Task: estimate the transition-state theory on rev-vdW-DF2//r²SCAN+rVV10 result for the reaction C4H9S* + H2O → BuSH + OH* at a full inhibitor layer of butanethiol (bound by BuSH → C4H9S* + ½ H2; 5.4 per nm²) on clean Pt(111) (1.67 nm² supercell, gas pressure 10 Pa) (remark: r2SCAN+rVV10 missed its lab check on layers' densities and losses; the loss may only thin the layer; the reference surface relaxed to a lower form).
Answer: log10(net TOF / s⁻¹) at 150 °C, without competing reactions -18.7, log10(net TOF / s⁻¹) at 250 °C, without competing reactions -15.0, log10(net TOF / s⁻¹) at 350 °C, without competing reactions -12.4 and log10(net TOF / s⁻¹) at 450 °C, without competing reactions -10.5

Task: estimate the transition-state theory on optB88-vdW//r²SCAN+rVV10 result for the reaction Ru(EtCp)2 → Ru(EtCp)* + EtCp* (Ru(EtCp)2 = bis(ethylcyclopentadienyl)ruthenium) on bare Cu(110) (1.08 nm² cell, gas at 10 Pa) (remark: r2SCAN+rVV10 missed its lab check on sticking probabilities; crowded by its periodic images; the saddle covers only part of the step; with estimated vibrations).
Answer: log10(net TOF / s⁻¹) at 150 °C, without competing reactions -1.1, log10(net TOF / s⁻¹) at 250 °C, without competing reactions -1.0, log10(net TOF / s⁻¹) at 350 °C, without competing reactions -1.0 and log10(net TOF / s⁻¹) at 450 °C, without competing reactions -1.4